First-principles data

Within PBEsol, Mn7CuO8 [P4/mmm] (remark: not the ground state) is found to have a net magnetic moment of 1.98 μB/atom. NdPd2Sn2 [#139] (-1% axial strain in the [100] direction) was studied in HLE17, where its net magnetic moment equals 0.87 μB/atom. Within LDA+U, IrSi4O10 [#130] is found to have a net magnetic moment of 0.20 μB/atom. Within PBEsol, HfCo2Ni2In3 [#115] is found to have a net magnetic moment of 0.12 μB/atom. Within PBEsol, Cr3Al4 [#139] ((001) biaxial strain, ε_∥ = -2.4%, ε_⊥ = 0) is found to have a net magnetic moment of 0.26 μB/atom. Fe3Ni5 [#123] (using the Pt3Ni5 cell parameters) was studied in r2SCAN, where its net magnetic moment equals 1.61 μB/atom. Within LDA, MnAt2 [#12] is found to have a net magnetic moment of 0.00 μB/atom. Measurements on unstrained MnAlGe (Cu2Sb type, P4/nmm) find a saturation moment per atom of 0.567 μB. Within HSE06, C38-type manganese aluminum germanide (+0.5% axial strain in the [100] direction) is found to have a net magnetic moment of 1.19 μB/atom. Co5PbGe [P4/mmm] was studied in PBEsol+SOC, where its net magnetic moment equals 0.67 μB/atom. Within PBEsol, Mn2GeSe4 [#121] (-1.6% axial strain in the [001] direction) is found to have a net magnetic moment of 0.00 μB/atom. Within r2SCAN-L, Hf4V5 [#139] is found to have a net magnetic moment of 0.78 μB/atom. VBiO3 [#221] (using the AlBiO3 cell parameters) was studied in SCAN+rVV10, where its net magnetic moment equals 0.35 μB/atom. When MnAu2 (I4/mmm) is measured, the saturation moment per atom is 1.16 μB (tetragonal, in a saturating field, field-induced ferromagnetic state, extrapolated to infinite field and 0 K, magnetization). Within r2SCAN, MnAu2 [#139] is found to have a net magnetic moment of 1.40 μB/atom. Fe2PtGa3 [#123] was studied in WC, where its net magnetic moment equals 0.00 μB/atom. RhAgP2O8 [C2/m] was studied in MS-PBEl, where its net magnetic moment equals 0.06 μB/atom. FeNbGe2 [Pmmn] (spins up-up-down-down) was studied in PBEsol, where its net magnetic moment equals 0.00 μB/atom. Within LDA, Ta4Fe5Ge [#123] is found to have a net magnetic moment of 0.37 μB/atom. Within r2SCAN+rVV10, PtNi7 [#187] is found to have a net magnetic moment of 0.70 μB/atom. Within vdW-DF-C09, H2MnO2 [#12] (biaxially strained by -2% in the (001) plane) is found to have a net magnetic moment of 0.00 μB/atom. Within SCAN, C10H24N2NiO6 [#5] (under an applied pressure of 2 GPa) is found to have a net magnetic moment of 0.05 μB/atom. FeZn3O4 [#38] (++− spin pattern) was studied in HSE06, where its net magnetic moment equals 0.17 μB/atom. Within PBEsol, TiCo7 [Fm-3m] (-2.25% biaxial strain in the (001) plane, other dimensions held) is found to have a net magnetic moment of 0.95 μB/atom. WCo4Al3 [#139] was studied in HSE06, where its net magnetic moment equals 0.39 μB/atom. Co4Ni3Pt [P2/m] was studied in vdW-DF2, where its net magnetic moment equals 1.11 μB/atom. La3FeO6 [Cmc21] (spins ferromagnetic) was studied in LAK, where its net magnetic moment equals 0.50 μB/atom. Within r2SCAN, Sr3Sc2Cr2As2O5 [#139] is found to have a net magnetic moment of 0.00 μB/atom. CaCrF6 [#166] was studied in PBEsol, where its net magnetic moment equals 0.25 μB/atom. Y2MnS4 [#227] (ε = +3% along [001], all other strain components zero) was studied in PBEsol, where its net magnetic moment equals 0.71 μB/atom. Rh2Co [#12] (ε = +1.5% along [010], all other strain components zero) was studied in PBEsol (remark: doubtful), where its net magnetic moment equals 0.82 μB/atom. Within HSE03, Nd2Ru2Al2C [#12] is found to have a net magnetic moment of 0.91 μB/atom. Within mBEEF, TaNiCo4 [#216] is found to have a net magnetic moment of 0.93 μB/atom. Within MGGAC, Co3Al2 [#123] is found to have a net magnetic moment of 0.52 μB/atom.